Computed values

According to r²SCAN + a Boltzmann size-effect model, D019 MoRh3 (space group P63/mmc) ((10-10) top surface, current along [0001], single crystal with fully diffuse surfaces) (remark: not checked against measurements; its bulk resistivity comes from a calculation that missed its lab check) has an electrical resistivity at T = 295 K for a square cross-section interconnect line with 5 nm width of 30.1 uOhm cm, an electrical resistivity at T = 295 K for a square cross-section interconnect line with 10 nm width of 25.2 uOhm cm and an electrical resistivity at T = 295 K for a square cross-section interconnect line with 20 nm width of 22.4 uOhm cm.
According to r²SCAN + a Boltzmann size-effect model, InRuSc2 (space group P4/mmm) (single-crystalline, (101) top surface, in-plane current with I ⟂ [010], specularity parameter p = 0 at all surfaces) (remark: not checked against measurements; its bulk resistivity comes from a calculation that missed its lab check) has an electrical resistivity at T = 295 K for a square cross-section interconnect line with 5 nm width of 35.3 uOhm cm, an electrical resistivity at T = 295 K for a square cross-section interconnect line with 10 nm width of 22.7 uOhm cm and an electrical resistivity at T = 295 K for a square cross-section interconnect line with 20 nm width of 16.4 uOhm cm.
According to r²SCAN + a Boltzmann size-effect model, Au2Y (space group I4/mmm) ((001)-oriented single crystal, current direction [100], completely diffuse boundary scattering at the surfaces) (remark: not checked against measurements; its bulk resistivity comes from a calculation that missed its lab check) has an electrical resistivity at T = 295 K for a square cross-section interconnect line with 5 nm width of 40.7 uOhm cm, an electrical resistivity at T = 295 K for a square cross-section interconnect line with 10 nm width of 26.5 uOhm cm and an electrical resistivity at T = 295 K for a square cross-section interconnect line with 20 nm width of 19.2 uOhm cm.
According to r²SCAN + a Boltzmann size-effect model, Cu2ScSi2 (space group I4/mmm) (orientation-averaged, single crystal, diffuse surface scattering (p = 0)) (remark: not checked against measurements; its bulk resistivity comes from a calculation that missed its lab check) has an electrical resistivity at T = 295 K for a square cross-section interconnect line with 5 nm width of 44.9 uOhm cm, an electrical resistivity at T = 295 K for a square cross-section interconnect line with 10 nm width of 27.3 uOhm cm, an electrical resistivity at T = 295 K for a square cross-section interconnect line with 20 nm width of 18.3 uOhm cm and an electrical resistivity at T = 295 K for a square cross-section interconnect line with 50 nm width of 12.9 uOhm cm.
At the r²SCAN + spin-orbit coupling + a Boltzmann size-effect model level, cubic zirconium(III) nitride (orientation-averaged, single crystal, diffuse surface scattering (p = 0)) (remark: not checked against measurements; its bulk resistivity comes from a calculation that missed its lab check; the phonons aren't converged) shows an electrical resistivity at T = 295 K for a square cross-section interconnect line with 5 nm width of 27.3 uOhm cm, an electrical resistivity at T = 295 K for a square cross-section interconnect line with 10 nm width of 20.4 uOhm cm, an electrical resistivity at T = 295 K for a square cross-section interconnect line with 20 nm width of 17.2 uOhm cm and an electrical resistivity at T = 295 K for a square cross-section interconnect line with 50 nm width of 15.4 uOhm cm.
At the r²SCAN + a Boltzmann size-effect model level, Ni3Sn (space group Pmmn) (top surface (110), transport along [001], monocrystalline, completely diffuse boundary scattering, cell chosen with a < b) (remark: not checked against measurements; its bulk resistivity comes from a calculation that missed its lab check) shows an electrical resistivity at T = 295 K for a square cross-section interconnect line with 5 nm width of 29.1 uOhm cm, an electrical resistivity at T = 295 K for a square cross-section interconnect line with 10 nm width of 18.0 uOhm cm and an electrical resistivity at T = 295 K for a square cross-section interconnect line with 20 nm width of 12.5 uOhm cm.
According to RPBE + a Boltzmann size-effect model, orthorhombic rhodium monosilicide (orientation-averaged, single crystal, diffuse surface scattering (p = 0)) (remark: not checked against measurements; its bulk resistivity comes from a calculation that missed its lab check) has an electrical resistivity at T = 295 K for a square cross-section interconnect line with 5 nm width of 254 uOhm cm, an electrical resistivity at T = 295 K for a square cross-section interconnect line with 10 nm width of 188 uOhm cm, an electrical resistivity at T = 295 K for a square cross-section interconnect line with 20 nm width of 156 uOhm cm and an electrical resistivity at T = 295 K for a square cross-section interconnect line with 50 nm width of 137 uOhm cm.
At the r²SCAN + a Boltzmann size-effect model level, fcc calcium metal (single-crystalline, (111) top surface, in-plane current with I ⟂ [10-1], specularity parameter p = 0 at all surfaces) (remark: not checked against measurements) shows an electrical resistivity at T = 295 K for a square cross-section interconnect line with 5 nm width of 28.6 uOhm cm, an electrical resistivity at T = 295 K for a square cross-section interconnect line with 10 nm width of 17.6 uOhm cm and an electrical resistivity at T = 295 K for a square cross-section interconnect line with 20 nm width of 11.8 uOhm cm.
According to r²SCAN + a Boltzmann size-effect model, Ag5Ba (space group P6/mmm) (single-crystalline, (10-10) top surface, in-plane current with I ⟂ [0001], specularity parameter p = 0 at all surfaces) (remark: not checked against measurements; its bulk resistivity comes from a calculation that missed its lab check) has an electrical resistivity at T = 295 K for a square cross-section interconnect line with 5 nm width of 77.4 uOhm cm, an electrical resistivity at T = 295 K for a square cross-section interconnect line with 10 nm width of 58.3 uOhm cm and an electrical resistivity at T = 295 K for a square cross-section interconnect line with 20 nm width of 47.9 uOhm cm.
According to r²SCAN + a Boltzmann size-effect model, AuCu3-type YSn3 (space group Pm-3m) ((111) top surface, current along [10-1], single crystal with fully diffuse surfaces) (remark: not checked against measurements; its bulk resistivity comes from a calculation that missed its lab check; the phonons aren't converged) has an electrical resistivity at T = 295 K for a square cross-section interconnect line with 5 nm width of 44.8 uOhm cm, an electrical resistivity at T = 295 K for a square cross-section interconnect line with 10 nm width of 36.0 uOhm cm and an electrical resistivity at T = 295 K for a square cross-section interconnect line with 20 nm width of 31.9 uOhm cm.
According to r²SCAN + a Boltzmann size-effect model, C40 tantalum disilicide (single-crystalline, (10-10) top surface, in-plane current with I ⟂ [-12-10], specularity parameter p = 0 at all surfaces) (remark: not checked against measurements; its bulk resistivity comes from a calculation that missed its lab check) has an electrical resistivity at T = 295 K for a square cross-section interconnect line with 5 nm width of 40.9 uOhm cm, an electrical resistivity at T = 295 K for a square cross-section interconnect line with 10 nm width of 30.0 uOhm cm and an electrical resistivity at T = 295 K for a square cross-section interconnect line with 20 nm width of 25.0 uOhm cm.
At the r²SCAN + a Boltzmann size-effect model level, LaOs2Si2 (space group I4/mmm) (single-crystalline, (110) top surface, in-plane current with I ⟂ [1-11], specularity parameter p = 0 at all surfaces) (remark: not checked against measurements; its bulk resistivity comes from a calculation that missed its lab check) shows an electrical resistivity at T = 295 K for a square cross-section interconnect line with 5 nm width of 63.9 uOhm cm, an electrical resistivity at T = 295 K for a square cross-section interconnect line with 10 nm width of 42.9 uOhm cm and an electrical resistivity at T = 295 K for a square cross-section interconnect line with 20 nm width of 32.3 uOhm cm.
According to r²SCAN + a Boltzmann size-effect model, γ′-AlCu3 (top surface (110), transport along [001], monocrystalline, completely diffuse boundary scattering, cell chosen with a < b) (remark: not checked against measurements; its bulk resistivity comes from a calculation that missed its lab check) has an electrical resistivity at T = 295 K for a square cross-section interconnect line with 5 nm width of 21.5 uOhm cm, an electrical resistivity at T = 295 K for a square cross-section interconnect line with 10 nm width of 13.6 uOhm cm and an electrical resistivity at T = 295 K for a square cross-section interconnect line with 20 nm width of 9.42 uOhm cm.
According to r²SCAN + a Boltzmann size-effect model, YNi4B (space group P6/mmm) ((0001) top surface, current along [11-20], single crystal with fully diffuse surfaces) (remark: not checked against measurements; its bulk resistivity comes from a calculation that missed its lab check) has an electrical resistivity at T = 295 K for a square cross-section interconnect line with 5 nm width of 67.8 uOhm cm, an electrical resistivity at T = 295 K for a square cross-section interconnect line with 10 nm width of 48.6 uOhm cm and an electrical resistivity at T = 295 K for a square cross-section interconnect line with 20 nm width of 38.5 uOhm cm.
According to r²SCAN + a Boltzmann size-effect model, AlB2 (aluminium diboride) (space group P6/mmm) ((10-10)-oriented single crystal, current direction [-12-10], completely diffuse boundary scattering at the surfaces) (remark: not checked against measurements; its bulk resistivity comes from a calculation that missed its lab check) has an electrical resistivity at T = 295 K for a square cross-section interconnect line with 5 nm width of 30.8 uOhm cm, an electrical resistivity at T = 295 K for a square cross-section interconnect line with 10 nm width of 17.5 uOhm cm and an electrical resistivity at T = 295 K for a square cross-section interconnect line with 20 nm width of 10.7 uOhm cm.
At the r²SCAN + a Boltzmann size-effect model level, fluorite-type Ga2Pt (single-crystalline, (001) top surface, in-plane current with I ⟂ [110], specularity parameter p = 0 at all surfaces) (remark: not checked against measurements; its bulk resistivity comes from a calculation that missed its lab check) shows an electrical resistivity at T = 295 K for a square cross-section interconnect line with 5 nm width of 27.6 uOhm cm, an electrical resistivity at T = 295 K for a square cross-section interconnect line with 10 nm width of 18.7 uOhm cm and an electrical resistivity at T = 295 K for a square cross-section interconnect line with 20 nm width of 14.4 uOhm cm.